{"compound": "Si on Ga's site with added H near the interface of Al2O3 on GaN(0001)", "system": "3.5 Å deep in GaN, interface 1, Ga-face (0001) GaN/Al2O3", "method": "HSE06", "remark": "one site in one model; the passivant doesn't stay bonded at the defect; its depth differs with its charge; this method missed its lab check", "+2/0 trap level above the GaN valence band edge [eV]": 2.61}
{"compound": "near-interface Si dangling bond (N3 backbonds) + SH, Si3N4 on polar GaN", "system": "a-Si3N4/GaN(000-1) N-face, interface 2, 5.1 Å into the a-Si3N4", "method": "r2SCAN", "remark": "one site in one model; a metastable level in HSE06; a lower structure may be missing; the defect moves or rebonds away from this site; the carrier is trapped on other atoms nearby; the same calculation in HSE06 missed its lab check", "+1/0 trap level above the GaN valence band edge [eV]": 0.59}
{"compound": "Ga vacancy with added 2 H near the interface of SiO2 on the polar faces of GaN", "system": "3.3 Å deep in GaN, interface 1, Ga-face (0001) GaN/SiO2", "method": "r2SCAN", "remark": "one site in one model; one charge is only metastable; a broken-symmetry spin state; the same calculation in HSE06 missed its lab check", "+1/0 trap level above the GaN valence band edge [eV]": -0.08}